DFT results

1. wurtzite TeZn, +3% (11-20) biaxial strain: AM05 hole mass (harmonic mean over directions) 0.186 m_e [experimental value: unstrained TeZn (zinc blende, F-43m): hole mass = 0.6 m_e (single value)]
2. HfMo2Se8 (space group P-3m1, no. 164): rVV10 (remark: doubtful: the gap is so narrow that the bands may be inverted) hole mass (harmonic mean over directions) 0.458 m_e
3. HfS3SeZr (space group Pm, no. 6): LDA hole mass (harmonic mean over directions) 0.426 m_e
4. CdMnSe2 (space group Cm, no. 8), (001)-plane biaxial strain: +1.6%, cell clamped out of plane: r²SCAN (remark: doubtful) hole mass (harmonic mean over directions) 0.441 m_e
5. N10Ta3V3 (space group Amm2, no. 38), +1% (001) biaxial strain: PBEsol hole mass (harmonic mean over directions) 0.424 m_e, energy relative to the unstrained cell 2.299 meV/atom, mean in-plane stress, positive in tension 3.325 GPa
6. Ag3FS3Te (space group R3m, no. 160): r²SCAN hole mass (harmonic mean over directions) 0.737 m_e, shear modulus (Hill average) 4.45 GPa, Young's modulus (Hill average) 12.88 GPa, elastic constant C11 58.90 GPa, elastic constant C12 33.87 GPa
7. F5GaHg (space group Immm, no. 71): r²SCAN (remark: doubtful) hole mass (harmonic mean over directions) 1.578 m_e
8. rock salt OZn (space group Fm-3m, no. 225): TASK (remark: doubtful) hole mass (harmonic mean over directions) 0.795 m_e [experimental value: OZn (wurtzite, P63mc): hole mass = 0.59 m_e]